rev-vdW-DF2 run on α-cristobalite SiO2(101) with 4.9 single silanols per nm², band of the O-H stretch of weakly hydrogen-bonded OH bonded to Si (the lower in wavenumber of 2 such; one mode per cell) at the reacting site before the step Zr-O-H* + HfCl4 → Zr-O-HfCl3* + HCl (earlier: ZrCl4 binds at O-H and loses Cl as HCl, then H2O replaces the grafted group's Cl with OH, releasing HCl (three times)), 1.6 nm² cell (remark: not checked against measurements) finished: infrared intensity per cell for polarization perpendicular to the surface = 15 km/mol